Formula	System	Method	Remark	Transition-state Bader charge of the reacting O atom [e]	Transition-state Bader charge of the reacting H atom [e]	Transition-state Bader charge of the reacting Hf atom [e]	Transition-state Bader charge of the reacting Cl atom [e]
amorphous SiO2 with 4.1×10¹⁴ OH/cm²	reaction O-H* + HfCl4 → O-HfCl3* + HCl at a full inhibitor layer of benzoic acid (bound by PhCOOH + OH* → C7H5O2* + H2O; 3.4 per nm²), 1.45 nm² supercell	r2SCAN+rVV10	one patch of a glass that a learned potential made; the slab has a lower form	-1.50	0.41	2.52	-0.40